[r2SCAN+U] Li2NiMn(PO4)2 (space group P21/m): shear modulus = 55 GPa, Young's modulus = 140 GPa
[HSE06] SrMoO4 (strontium molybdate) (space group C2/m): formation energy = -2.52 eV per atom; vs experiment: SrMoO4 (I41/a): formation enthalpy = -369.8 kcal/mol, or -2.673 eV/atom (298 K)
[r2SCAN+rVV10] Rb3SbSe4(021) surface (space group Pnma): surface energy = 0.30 J/m²
[HSE06] Cu2BeGeS4 (space group I-4): computed least direct gap = 2.45 eV, density = 4.03 g/cm³, energy above competing phases = -13 meV/atom
[r²SCAN] NaZnGa (space group Imm2): formation energy = -0.12 eV per atom
[r²SCAN] Na4GeO4 (sodium orthogermanate) (space group P-1): shear modulus = 32 GPa, Young's modulus = 81 GPa
[r2SCAN+rVV10] Rb2Pd3S4 (space group Fmmm): computed band gap = 1.29 eV
[phonons alone in r2SCAN, at 300 K] BaNi5Ge3 (space group Cmcm): mean free path of electrons at 300 K in r2SCAN, with any correction for spin-orbit coupling = 5.3 nm, phonon-limited resistivity at 300 K = 42.66 μΩ cm
[r2SCAN+U] Mg3FeO4 (space group C2/m): density = 4.19 g/cm³, energy above competing phases = 12 meV/atom
[r²SCAN] Sc5GeTe4 (space group I4/m): density = 5.42 g/cm³, energy above competing phases = 27 meV/atom, cohesive energy = 4.57 eV/atom, states at Fermi level = 0.64 per eV per atom
[r²SCAN] Na6ScTa3Si6O24 (space group P1): formation energy = -2.92 eV per atom
[Boltzmann equation in the hybrid HSE06] Cu2Ga2Se3S (space group C2): share of the lattice thermal conductivity that is tunnelling between modes at 300 K by the Boltzmann equation in HSE06 = 1.75 %, ratio of the best direction's lattice thermal conductivity to the worst's at 300 K by the Boltzmann equation in HSE06 = 1.14, lattice thermal conductivity in its worst direction at 300 K by the Boltzmann equation in HSE06 = 5.78 W/(m K), mean width of the phonons, as a share of their frequency, at 300 K by the Boltzmann equation in HSE06 = 2.16 %, mean lattice thermal conductivity in HSE06 at 300 K = 6.11 W/(m K)
[AMSET without the carriers' screening of phonons (r2SCAN's bands fitted to HSE06's, with spin-orbit coupling)] Ag2In2SeS3 (space group C2): mobility of electrons at 600 K by AMSET = 130 cm²/(V s), peak power factor with electrons at 600 K by AMSET = 4.5 μW/(cm K²), Seebeck coefficient with 10¹⁹ electrons per cm³ at 600 K by AMSET = -168 μV/K, peak figure of merit with electrons at 600 K for an assumed lattice = 0.22, mobility of electrons at 600 K by AMSET along the second-best axis = 131 cm²/(V s), rate at which polar phonons scatter electrons in the pure crystal at 600 K = 72.0 per ps
[r²SCAN] rock-salt YBi (space group Fm-3m): magnetic moment = 0.00 μB per atom
[r²SCAN] Y2S(001) surface (space group P4/nmm): work function = 2.96 eV
[r²SCAN] Cu8Si (space group I4/mmm): phonon-limited resistivity at 300 K along the best direction = 4.20 μΩ cm
[derived from AMSET without the carriers' screening of phonons (r2SCAN's bands fitted to HSE06's, with spin-orbit coupling), and from the phonons' Boltzmann equation (r2SCAN+rVV10)] RbK2Au3P2 (space group R-3m): peak figure of merit with holes at 600 K for the lattice scaled from 300 K = 0.68
[optB86b-vdW] PdSbSe (space group P213): computed band gap = 0.00 eV; vs experiment: PdSbSe (phase not stated): band gap = 0 eV (a metal, no gap)
[r2SCAN+rVV10] Hg2CdSe2S(100) surface (space group Cmc21): surface energy = 0.28 J/m²
[r²SCAN] CdZnGe2P4(121) surface (space group I-4): surface energy = 0.82 J/m²
[r²SCAN] 2H-BaCoO3 (space group P63/mmc): bulk modulus = 101 GPa
[r2SCAN, for the best-conducting or the mean polarisation] ScNi (space group Pm-3m) (remark: above a zero of ε1 at 2.03 eV that is too damped to count): energy of the lowest plasmon for the best-conducting or the mean polarisation = 13.35 eV
[r²SCAN] Li2SrNb2O7 (space group Cmcm): electronic permittivity by r2SCAN = 4.72
[r2SCAN+U] Li2CoTi3(PO4)6 (space group R3): density = 2.97 g/cm³, energy above competing phases = 41 meV/atom, states at Fermi level = 0.16 per eV per atom